Simulation summary

Formula	Space group	Case	Theory	Remark	Electron affinity (EA) [eV]	lab value
TeSe5	C2	(20-1) face, top layer half a layer of Se, then Se and Se, from the bulk band edges	HSE06	-	4.0	-
Ba3P2 (tribarium diphosphide)	I-42d	(110) face, top layer half a layer of Ba, then Ba2P2, P, Ba, 2 P, Ba, P, Ba2P2, 6 Ba and Ba2P2, from the bulk band edges	HSE06	-	2.0	-
PbSe2 (lead diselenide)	C2/m	(10-1) face, top layer Se, then Se and Pb, from the bulk band edges	r2SCAN+rVV10	-	4.7	-
Ca2BiVO6	Cmc21	(130) surface, ending in CaO over O, from the bulk band edges	HSE06	-	1.7	-
γ-cupric molybdate	-	(010) face, top layer O, then MoO, Cu, O, O and O, from the bulk band edges	HSE06	-	4.9	-
Ag2GaAlO4	P-3m1	(10-10) face, top layer AgO2, then GaAl, from the bulk band edges	r2SCAN	-	4.4	-
double perovskite Ca2CoTeO6	-	(001) face, top layer half a layer of Ca2O2, then 2 O, from the bulk band edges	r2SCAN+U	-	1.5	-
Ag3CuIn4Te8	P-4	(101) face, top layer Ag, then Ag and 2 Te, from the bulk band edges	r2SCAN+rVV10	-	4.5	-
C14H9CuNO5	P2_1	(100) face, top layer H (out of C3H3), then H (out of CH), 2 C (out of C3H2), H, CH2 (out of C3H2), N, C, C (out of CH), C3H2 (out of C3H3) and C, from the bulk band edges	HSE06	-	1.6	-
HoWB4	Pbam	(100) face, top layer B (out of HoWB), then B, HoW (out of HoWB) and B, from the bulk band edges	r2SCAN	4f levels left out	4.2	-
Ba2Mn2OSe2F2	I4/mmm	(001) surface, ending in half a plane of Se over Mn2O, from the bulk band edges	r2SCAN	-	4.0	-
Ca4PtO6	R-3c	(01-12) face, top layer half a layer of Ca, then O, O, Ca and PtO, from the bulk band edges	HSE06	-	-1.1	-
stannite-type CuZn2GaSe4	-	(110) face, top layer Zn2Se2, then CuGaSe2, from the bulk band edges	r2SCAN	-	4.3	-
Cs2GeSe3	C2/m	(001) face, top layer Se, then Cs, from the bulk band edges	r2SCAN+rVV10	-	2.8	-
Ba6PtRu2O12Cl2	P-3m1	(10-10) face, top layer Ba3OCl, then O, from the bulk band edges	HSE06	-	1.8	-
Ge3Te2Se	P3m1	(10-10) face, top layer half a layer of GeTe, then GeTe, from the bulk band edges	HSE06	-	4.1	-
Ba3SrTa2O9	P-3m1	(01-11) face, top layer Ba, then O, from the bulk band edges	HSE06	-	-0.2	-
Pb5ZrTi4O15 (PZT 20/80)	Cmm2	(150) face, top layer ZrTi4O10, then Pb5O5, from the bulk band edges	r2SCAN	-	3.2	-
CdZnTeSe	Cc	(001) surface, ending in Cd (out of CdZn) over TeSe, from the bulk band edges	r2SCAN+rVV10	-	4.0	-
Ag2CdSnTe4	I-42m	(110) face, top layer CdSnTe2, then Ag2Te2, from the bulk band edges	r2SCAN+rVV10	-	5.0	-
WO3	Pbcm	(001) surface, ending in half a plane of O over WO2, from the bulk band edges	HSE06	-	5.8	WO3 (P21/c): electron affinity 6.4 eV
BaAl2Te4	P4/nbm	(110) face, top layer half a layer of Ba, then Te, from the bulk band edges	HSE06	-	2.0	-
ZrCuSiAs-type LaZnAsO	P4/nmm	(100) face, top layer LaZnAsO, then LaZnAsO, from the bulk band edges	r2SCAN	-	2.9	-
DyCo(CN)6 (dysprosium hexacyanocobaltate(III))	P6_3/mmc	(11-20) face, top layer 2 C, then 2 N and DyCoC2N2, from the bulk band edges	r2SCAN	4f levels left out	1.9	-
La3AsO3	C2/m	(10-2) face, top layer LaO3, then La, from the bulk band edges	HSE06	-	1.2	-
Cu2Te2O5Cl2	P-4	(001) face, top layer Cu2O2, then 2 Cl, from the bulk band edges	HSE06	-	4.5	-
Ag2Al2Te3S	C2	(110) face, top layer Te, then Al, Te and Al, from the bulk band edges	HSE06	-	3.8	-
Bi2InCrO6	P2_1/c	(010) face, top layer O, then O and BiO, from the bulk band edges	HSE06	-	3.2	-
2H delafossite silver aluminium oxide	-	(21-30) face, top layer AgO2, then 2 Al, from the bulk band edges	HSE06	-	3.1	-
gamma-Y2Si2O7	P21/c	(010) surface, ending in O over O and Y, from the bulk band edges	HSE06	-	1.3	-
CoGa2Se4	I-4	(001) surface, ending in half a plane of Ga over 2 Se, from the bulk band edges	r2SCAN	-	4.5	-
KGdPdO3	C2/m	(20-1) face, top layer O, then K, from the bulk band edges	HSE06	-	2.9	-